Calculated properties

According to DFT-HSE06, cubic TiNi4Cu in F-43m has a volume of 12 Å^3/atom. According to DFT (LDA), rhombohedral KMgN3O6 in R3 has a theoretical band gap of 2.5 eV. According to LDA (VWN), HfZrTiSe6 in P312 (at 2 GPa) has a theoretical band gap of 0.0 eV. At the HISS level, monoclinic Ga2AlInAs3Sb in Cm shows a volume of 25 Å^3/atom. According to DFT-HSE06, tetragonal NaAlO2 in I-42d has a heat of formation of -2.7 eV atom⁻¹. When NaAlO2 (Pna21) is measured, the formation enthalpy is -2.96 eV/atom (298 K). At the HSE06+D3 level, rhombohedral Cu2GeCl6 in R-3 (with the lattice vectors of Cu2SnCl6) shows a theoretical minimum direct band gap of 2.064 eV. At the DFT-HSE06 level, tetragonal HfTiAu2 in P4mm (at 10 GPa) (remark: without LO-TO splitting) shows a maximum zone-center phonon frequency (no LO-TO splitting) of 284 1/cm. At the DFT-HSE06 level, trigonal CdHfN2 in P3m1 shows a heat of formation of -0.8 eV atom⁻¹. At the r2SCAN-L level, TiIrCu in I4mm (on the lattice of TiNiCu) shows a density of states N(E) averaged over approximately EF ± 0.2 eV of 0.289 states/eV per atom and an average band velocity magnitude at EF of 2.948 10⁵ m/s. At the r2SCAN+D3(BJ) level, 1T-VSe2 in P-3m1 (+1.6% biaxial strain in the (0001) plane) shows a lattice parameter a of 3.456 angstrom, a c-axis length of 5.958 angstrom, a density of 5.629 g/cm^3, a mean NN distance of 2.500 angstrom, a shortest bond length from Se to its first coordination sphere of 2.500 angstrom and a largest Se–ligand distance in the first coordination shell of 2.500 angstrom. Experimentally, unstrained VSe2 (1T, P-3m1) has a = 3.35, c = 6.12 Å. According to DFT-PBEsol, Sc2Pd2Zn in Immm (on the lattice of Sc2Ni2Zn) has a density of states N(E) averaged over approximately EF ± 0.2 eV of 0.625 states/eV per atom, an unscreened plasma energy averaged over polarisation directions of 4.401 eV and a direction-averaged ρλ of 12.19 10⁻¹⁶ Ω m². According to DFT-HSE06, CsBrCl2 in R-3m has a compression modulus of 9 GPa.